First-principles data

Q: What does detailed balance with unit sticking on optB88-vdW//rev-vdW-DF2 give for SiH2I2 adsorbate on PtSi(011) with Si termination, indexed with axes b < a < c (remark: the same calculation in rev-vdW-DF2 missed its lab check on binding energies)?
A: The log10 k_des (s⁻¹) at 200 °C is 10.3, the log10 k_des (s⁻¹) at 300 °C is 11.3 and the log10 k_des (s⁻¹) at 400 °C is 12.0.

Task: estimate the detailed balance with unit sticking on rev-vdW-DF2 result for atomic I adsorbed on Mo/N-terminated β-Mo2N(001) (remark: this method missed its lab check on binding energies).
Answer: log10 k_des (s⁻¹) at 200 °C -26.4, log10 k_des (s⁻¹) at 300 °C -19.4 and log10 k_des (s⁻¹) at 400 °C -14.4

Q: What does detailed balance with unit sticking on r2SCAN+rVV10//rev-vdW-DF2 give for H2O surface species on a NbSi2(10-12) slab with silicon termination (remark: the same calculation in rev-vdW-DF2 missed its lab check on binding energies)?
A: The log10 k_des (s⁻¹) at 200 °C is 9.7, the log10 k_des (s⁻¹) at 300 °C is 10.5 and the log10 k_des (s⁻¹) at 400 °C is 11.1.

Task: estimate the detailed balance with unit sticking on r2SCAN+rVV10//rev-vdW-DF2 result for surface-bound NO on aluminum-terminated θ-CuAl2(001) (remark: the same calculation in rev-vdW-DF2 missed its lab check on binding energies; some starts fell apart, so it may be short-lived).
Answer: log10 k_des (s⁻¹) at 200 °C -19.0, log10 k_des (s⁻¹) at 300 °C -12.7 and log10 k_des (s⁻¹) at 400 °C -8.4

Q: What does detailed balance with unit sticking on r2SCAN+rVV10//rev-vdW-DF2 give for CH3NC(CH3)NCH2 adsorbed on the Al/Sc termination of Al3Sc(111) (remark: the same calculation in rev-vdW-DF2 missed its lab check on binding energies)?
A: The log10 k_des (s⁻¹) at 200 °C is -15.9, the log10 k_des (s⁻¹) at 300 °C is -9.9 and the log10 k_des (s⁻¹) at 400 °C is -5.7.

Task: estimate the detailed balance with unit sticking on optB88-vdW//rev-vdW-DF2 result for MoOCl2* on Mo(111) (remark: the same calculation in rev-vdW-DF2 missed its lab check on binding energies).
Answer: log10 k_des (s⁻¹) at 200 °C -49.0, log10 k_des (s⁻¹) at 300 °C -37.1 and log10 k_des (s⁻¹) at 400 °C -28.9

Task: estimate the detailed balance with unit sticking on r2SCAN+rVV10//rev-vdW-DF2 result for SiBr3CH3 adsorbed on Si-terminated Mo3Si(110) (remark: the same calculation in rev-vdW-DF2 missed its lab check on binding energies; an adsorbed state has a lower form, perhaps behind a barrier).
Answer: log10 k_des (s⁻¹) at 200 °C 10.1, log10 k_des (s⁻¹) at 300 °C 11.2 and log10 k_des (s⁻¹) at 400 °C 11.9

Task: estimate the detailed balance with unit sticking on optB88-vdW//rev-vdW-DF2 result for Cu(P(CH3)3)(acac) adsorbed on Cu(111) (acac: acetylacetonate) (remark: the same calculation in rev-vdW-DF2 missed its lab check on binding energies).
Answer: log10 k_des (s⁻¹) at 200 °C -2.7, log10 k_des (s⁻¹) at 300 °C 0.9 and log10 k_des (s⁻¹) at 400 °C 3.4

Q: What does detailed balance with unit sticking on RPBE//rev-vdW-DF2 give for HF adsorbed on the Al/Rh termination of RhAl(110) (remark: the same calculation in rev-vdW-DF2 missed its lab check on binding energies)?
A: The log10 k_des (s⁻¹) at 200 °C is 12.9, the log10 k_des (s⁻¹) at 300 °C is 12.9 and the log10 k_des (s⁻¹) at 400 °C is 13.0.

Task: estimate the detailed balance with unit sticking on r2SCAN+rVV10//rev-vdW-DF2 result for single-atom Cl adsorbate on the mixed N+Ti termination of TiN(100) (remark: the same calculation in rev-vdW-DF2 missed its lab check on binding energies).
Answer: log10 k_des (s⁻¹) at 200 °C -30.2, log10 k_des (s⁻¹) at 300 °C -22.5 and log10 k_des (s⁻¹) at 400 °C -17.1

Task: estimate the detailed balance with unit sticking on optB88-vdW//rev-vdW-DF2 result for SiCl3I adsorbed on the Ni/Si termination of NiSi(111) (remark: the same calculation in rev-vdW-DF2 missed its lab check on binding energies).
Answer: log10 k_des (s⁻¹) at 200 °C 10.2, log10 k_des (s⁻¹) at 300 °C 11.2 and log10 k_des (s⁻¹) at 400 °C 11.9

Task: estimate the detailed balance with unit sticking on rev-vdW-DF2 result for RuF4 surface species on a RuAl(100) slab with aluminum termination (remark: this method missed its lab check on binding energies).
Answer: log10 k_des (s⁻¹) at 200 °C -69.5, log10 k_des (s⁻¹) at 300 °C -54.1 and log10 k_des (s⁻¹) at 400 °C -43.3